DFT results

At the r²SCAN+rVV10 level, Li₂PaRb₂Se₄ (C2/m, No. 12) shows an electron effective mass of 7.20 m_e. At the r²SCAN+rVV10 level, BaPmAgTe3 (Cmcm) shows an electron effective mass of 0.58 m_e. At the DFT (r2SCAN) level, AgNO₃ phase II shows an electron effective mass of 1.60 m_e. At the r²SCAN+U+rVV10 level, Br₆Cl₂Fe₂Tl (P3̄, No. 147) shows an electron effective mass of 0.63 m_e. According to r²SCAN+rVV10, Ho₂Na₃ScSe₆ (C2/m, No. 12) has an electron effective mass of 0.60 m_e. According to r²SCAN+rVV10, C10H23NO4 (P-1) has an electron effective mass of 3.70 m_e. At the DFT (r2SCAN) level, Eu(OH)2Cl (P21/m) shows an electron effective mass of 17.00 m_e. At the DFT (r2SCAN) level, Na3CrRh2Se6 (C2/m) shows an electron effective mass of 0.56 m_e. According to DFT (r2SCAN), Bi₂CuO₁₂Se₄ (P2₁/c, No. 14) has an electron effective mass of 8.30 m_e. At the r²SCAN+rVV10 level, In₂Te₃ (C2/m, No. 12) shows an electron effective mass of 0.34 m_e. Experimentally, In2Te3 (α, F-43m) has an electron mass of 0.7 m_e (density-of-states). At the r²SCAN+U level, CrK₂Mn₂O₆ (C2, No. 5) shows an electron effective mass of 6.30 m_e. At the DFT (r2SCAN) level, BeS (P63mc) shows an electron effective mass of 0.51 m_e. At the r²SCAN+U+rVV10 level, CsI₆ScV (P312, No. 149) shows an electron effective mass of 10.00 m_e. According to r²SCAN+rVV10, C₇H₈O₂ (P2₁/c, No. 14) has an electron effective mass of 16.00 m_e. According to r²SCAN+rVV10, ramanite-(Cs) (CsB₅O₆(OH)₄·2H₂O) has an electron effective mass of 0.57 m_e. According to r²SCAN+U, K3Ta2MoO9 (C2/m) has an electron effective mass of 0.54 m_e. According to DFT (r2SCAN), LaMnN₃ (C2/m, No. 12) has an electron effective mass of 1.10 m_e. At the r²SCAN+rVV10 level, H₄I₂MgS₂ (Cmm2, No. 35) shows an electron effective mass of 0.99 m_e. At the r²SCAN+rVV10 level, Br₂H₂SZn (Cmc2₁, No. 36) shows an electron effective mass of 0.61 m_e. At the r²SCAN+rVV10 level, K₂NpPu₂S₆ (C2/m, No. 12) shows an electron effective mass of 6.80 m_e. According to r²SCAN+rVV10, BaCl₈Ga₂Hg (R3̄, No. 148) has an electron effective mass of 1.00 m_e. According to DFT (r2SCAN), MnRh₅Se₈ (F4̄3m, No. 216) has an electron effective mass of 0.86 m_e. At the DFT (r2SCAN) level, Na2AcPuO6 (P21/c) shows an electron effective mass of 21.00 m_e. At the r²SCAN+U level, Na2ZnMnO4 (P2/m) shows an electron effective mass of 1.90 m_e.